First-principles data

* SrTaN2 (P63/mmc): GGA-PBEsol electrical resistivity at 300 K 38.8 μΩ·cm
* BaCu2In3 (P6/mmm): GGA-PBEsol electrical resistivity at 300 K 16.9 μΩ·cm
* PdSr2LiH6 (No. 123): r²SCAN electrical resistivity at 300 K 54.5 μΩ·cm
* zirconium diarsenide (No. 62): r²SCAN electrical resistivity at 300 K 54.7 μΩ·cm
* Al2ZnIrRh2 (No. 123): r²SCAN electrical resistivity at 300 K 3.1 μΩ·cm
* In3Ca (No. 221): r²SCAN electrical resistivity at 300 K 11.7 μΩ·cm
* AuPd2Lu (No. 119): r²SCAN electrical resistivity at 300 K 7.1 μΩ·cm
* Pd2MgLi (No. 123): GGA-PBEsol electrical resistivity at 300 K 2.9 μΩ·cm
* A15 Nb3Te: r²SCAN electrical resistivity at 300 K 34.0 μΩ·cm
* Be2Ni3Mg (No. 123): GGA-PBEsol electrical resistivity at 300 K 4.6 μΩ·cm
* Pt4CsP2 (No. 65): GGA-PBEsol electrical resistivity at 300 K 38.6 μΩ·cm
* Al4WLi3 (No. 229): r²SCAN electrical resistivity at 300 K 25.0 μΩ·cm
* Ir4Na3As4 (No. 217): GGA-PBEsol electrical resistivity at 300 K 50.0 μΩ·cm
* ZnY2H2 (No. 139): GGA-PBEsol electrical resistivity at 300 K 26.3 μΩ·cm
* W2SiP (No. 187): GGA-PBEsol electrical resistivity at 300 K 15.4 μΩ·cm
* ZnCu2Ni (No. 123): r²SCAN electrical resistivity at 300 K 4.0 μΩ·cm
* Sn3NiBa (No. 107): r²SCAN electrical resistivity at 300 K 20.6 μΩ·cm
* AlNiTh (No. 189): GGA-PBEsol electrical resistivity at 300 K 52.0 μΩ·cm
* MoPt2-type Pt2V: GGA-PBEsol electrical resistivity at 300 K 13.3 μΩ·cm
* Be2Cu2Co (No. 139): GGA-PBEsol electrical resistivity at 300 K 5.0 μΩ·cm
* PtPdMg2 (No. 123): GGA-PBEsol electrical resistivity at 300 K 3.5 μΩ·cm
* potarite (HgPd): r²SCAN electrical resistivity at 300 K 4.3 μΩ·cm
* InCdPdLi (No. 216): r²SCAN electrical resistivity at 300 K 6.0 μΩ·cm
* NbPSe (Immm): r²SCAN electrical resistivity at 300 K 56.4 μΩ·cm
* LiPdH (P4/mmm): r²SCAN electrical resistivity at 300 K 10.6 μΩ·cm
* Tc2CaSi2 (No. 139): GGA-PBEsol electrical resistivity at 300 K 74.7 μΩ·cm
* Li2PtIn (F-43m): r²SCAN electrical resistivity at 300 K 8.9 μΩ·cm
* cubic copper diselenide: r²SCAN electrical resistivity at 300 K 54.6 μΩ·cm
* rock-salt HfN (Fm-3m): GGA-PBEsol electrical resistivity at 300 K 11.0 μΩ·cm; vs experiment: resistivity = 33 μΩ cm (fcc)
* Co2KP2 (No. 139): r²SCAN electrical resistivity at 300 K 17.7 μΩ·cm
* TcZrSb (No. 139): r²SCAN electrical resistivity at 300 K 51.2 μΩ·cm
* RhBa (No. 63): r²SCAN electrical resistivity at 300 K 30.0 μΩ·cm